First-principles data

| compound | case | functional | remark | energetically favoured charge state with E$_F$ at the top of the GaN valence band [e] | q (E$_F$ at GaN CBM) [e] |
|---|---|---|---|---|---|
| Ga DB (N_3 back-bonds) with added Br, SiO$_2$ on polar GaN, near-interface | 0.7 Å into the GaN from interface 1, the Ga face, (0001), of GaN against SiO2 | HISS | one site in one model; shallow levels aren't counted; a lower structure may be missing; the passivant also bonds to other atoms; the passivant doesn't stay bonded at the defect; the defect moves or rebonds away from this site | 2 | 0.00 |
| Si on Ga's site with added H near the interface of Si3N4 on the polar faces of GaN | 0.8 Å into the GaN from interface 1, the Ga face, (0001), of GaN against Si3N4 | HISS | one site in one model; shallow levels aren't counted; its depth differs with its charge | 2 | 0.00 |
| Ga vacancy point defect near the junction of GaN(0001) and Al$_{0.25}$Ga$_{0.75}$N lattice-coherent with it in the plane | 6.1 Å into the Al0.25Ga0.75N from interface 2, the N face, (000-1), of GaN against Al0.25Ga0.75N, at a site bonded to 4 N | HISS | one site in one model; shallow levels aren't counted; the defect moves or rebonds away from this site; includes a wider rearrangement of the stack; a broken-symmetry spin state | 4 | -3 |
| interstitial O near the Al$_2$SiO$_5$/GaN(0001) interface | 4.6 Å into the amorphous Al2SiO5 from interface 2, the N face, (000-1), of GaN against Al2SiO5, bonded to 2 Al + 1 O at charge 0, bonded to 2 Al at charge -2 | TASK | one site in one model; shallow levels aren't counted; includes a wider rearrangement of the stack; the defect moves or rebonds away from this site; its depth differs with its charge | 0.00 | -2 |